DFT results

Task: estimate the RPBE at r2SCAN's lattice result for the Se_Si-O_i complex in Si (charge +1, Cs symmetry, local vibrational mode: the highest of 2, an asymmetric Si-O-Si stretch).
Answer: harmonic mode frequency ω (64-site supercell, Brillouin zone sampled at one point) 1071 cm-1

Q: What does PBEsol at r2SCAN's lattice give for the As_Si-O_i complex in α-quartz O2Si (space group P3221, trigonal) (charge +1, C1 symmetry, local vibrational mode: the only one, in a phonon gap) (remark: its lab check passed, but had no case like this)?
A: The harm. freq. is 945 cm-1.